Computed values

| compound | space group | method | remark | electron effective mass [m_0] |
|---|---|---|---|---|
| C28H24N2O4S4 | P-1 | rVV10 | doubtful: the cell isn't fully relaxed | 2.16 |